| crystal | symmetry | case | theory | remark | result |
|---|---|---|---|---|---|
| CrAg2 | Cmcm | - | GGA-PBEsol | not the ground state | density of states within about 0.2 eV of the Fermi level 0.577 states/eV per atom; spin polarisation near the Fermi level 17.78 %; largest spin moment on one atom 3.622 μB |
| Sn2IrRhBa | I-4m2, tetragonal | (100) plane strained biaxially by +2.4% | WC | - | density of states within about 0.2 eV of the Fermi level 0.430 states/eV per atom |